Crystal, Case, Functional, Remark, "Segregation energy, L5 → L1, negative if favored [eV]", Segregation energy from the fifth atomic layer to the second atomic layer (negative if favourable) [eV], "Energy change on moving the atom from the fifth to the third atomic layer, negative if favourable [eV]", Segregation energy from the fifth atomic layer to the fourth atomic layer (negative if favourable) [eV]
bare AlN(11-20), "neutral Sb atom on N's site, 1.07 nm² cell", HSE06-D3(BJ)//r²SCAN+rVV10, r2SCAN+rVV10 missed its lab check; includes a rearrangement of the surface, -7.06, -1.49, -0.66, -0.12